Calculated properties

Q: What does DFT-r2SCAN give for neutral iridium on the vanadium site in VIr₃ (Pm3̄m, No. 221) (32-atom cell)?
A: The mean radial displacement of the defect's first coordination shell (positive outward) is 0.017 angstrom and the greatest distance moved by any host atom is 0.017 angstrom.

Task: estimate the DFT-r2SCAN result for RuCu₂Al₆(101̄0) (P3̄m1, No. 164) (10.6 Å film).
Answer: electronic density of states near the Fermi level (within about 0.2 eV) 0.450 states/eV per atom

Q: What does DFT (LDA) give for antimony substituting for tin (site 2 of 2) in ordered Sn₀.₅Si₀.₅O₂ (P2, No. 3) (1 in 6)?
A: The total spin magnetic moment of the cell is 0.926 μ_B and the largest local magnetic moment (spin contribution) is 0.426 μ_B.

Q: What does SevenNet-0+D3(BJ) (machine-learned potential) give for Ga4TeSe3 (P2/m)?
A: The V/N is 25.9 Å3/atom.

Task: estimate the DFT-PBEsol result for CuAu₃Ag₂Sn₂ (Pn3̄m, No. 224).
Answer: V/N 17.9 Å3/atom

Task: estimate the PBE+D3 result for a neutral Sb vacancy in zinc-blende InSb (F-43m) (32-atom cell, Sb-rich) (remark: doubtful: it includes the strain energy of another functional's geometry).
Answer: ΔEf 2.41 eV

In experiments on ZnS (phase not stated), the ionisation energy is 7.5 eV (photothreshold).
Q: What does DFT-PBE give for the (10-10) surface of 4H-ZnS (P63mc) (6.7 Å film)?
A: The valence band maximum below the vacuum level is 5.95 eV.

Task: estimate the MACE-MPA-0 (machine-learned potential) result for Y₂ScAlN₄ (R3m, No. 160).
Answer: V/N 12.4 Å3/atom

Q: What does DFT-PBEsol give for a (111) film of LiZn (about 14 Å thick, with Cu for the outermost Li) (remark: doubtful)?
A: The electronic density of states near the Fermi level (within about 0.2 eV) is 0.330 states/eV per atom.

Task: estimate the DFT-PBE result for CoNi2Si6 (Immm) (remark: doubtful: it includes the strain energy of another functional's geometry).
Answer: heat of formation -0.42 eV atom⁻¹

Q: What does DFT-r2SCAN give for AlIn₃PAs₂Sb (Amm2, No. 38)?
A: The heat of formation is -0.11 eV atom⁻¹.

Task: estimate the DFT-PBEsol result for Ta₆Mo(001) (C2/m, No. 12) (14.5 Å film).
Answer: E_surf 3.06 J/m^2

Task: estimate the rVV10 result for Sc2Ge2Se5 (P-3m1).
Answer: heat of formation -1.01 eV atom⁻¹

When TiC (Fm-3m) is measured, the mean surface energy is 1.19 J/m² (polycrystal).
Q: What does BLYP give for rock-salt TiC(001) (4.3 Å film)?
A: The E_surf is 1.37 J/m^2.

Q: What does LAK give for NbW₂SnS₈ (P6̄m2, No. 187)?
A: The electronic density of states near the Fermi level (within about 0.4 eV) is 0.214 states/eV per atom.

Task: estimate the PBE+D4 result for the (010) surface of Ga3Al2P5 (Cm) (5.7 Å film).
Answer: valence band maximum below the vacuum level 5.51 eV